HISS run on GaTi2O in #160 finished: electronic DOS in a window of about ±0.2 eV centered on the Fermi energy = 0.479 states/eV per atom, mean Fermi speed = 2.987 10⁵ m/s
PET-OMAD-S+D3(BJ) (machine-learned potential) run on rhombohedral Bi2Se3 in #166, [11-20] axis strained uniaxially by +2.4% finished: wavenumber of the lowest-lying optical phonon at the Brillouin zone centre (negative if imaginary) = 41.06 cm⁻¹